Q: What does r2SCAN+U give for CrNb$_3$(PO$_4$)$_6$ [R3, #146]?
A: The electric field gradient V$_{zz}$ at Cr is 0.012 ×10²¹ V/m², the η of the EFG at Cr is 0.00, the magnitude of C$_Q$(Cr) is 0.044 MHz and the highest-frequency Cr NQR line is 0.022 MHz.

Task: estimate the r2SCAN result for Hf$_3$NbB$_4$ [Amm2, #38].
Answer: electric field gradient V$_{zz}$ at Nb -7.33 ×10²¹ V/m², η of the EFG at Nb 0.27, magnitude of C$_Q$(Nb) 56.7 MHz and highest-frequency Nb NQR line 9.39 MHz

Q: What does r2SCAN give for SrScPd$_2$Al [I$\bar{4}$m2, #119]?
A: The electric field gradient V$_{zz}$ at Sr is 5.06 ×10²¹ V/m², the η of the EFG at Sr is 0.00, the magnitude of C$_Q$(Sr) is 37.3 MHz, the highest-frequency Sr NQR line is 6.22 MHz, the electric field gradient V$_{zz}$ at Sc is 3.40 ×10²¹ V/m² and the η of the EFG at Sc is 0.00.

Task: estimate the r2SCAN result for radium scandium protactinium oxide (Ra2ScPaO6) [Fm-3m].
Answer: electric field gradient V$_{zz}$ at Ra 0.00 ×10²¹ V/m², electric field gradient V$_{zz}$ at Sc 0.00 ×10²¹ V/m², electric field gradient V$_{zz}$ at Pa 0.00 ×10²¹ V/m², electric field gradient V$_{zz}$ at O -0.84 ×10²¹ V/m², η of the EFG at O 0.00 and magnitude of C$_Q$(O) 0.518 MHz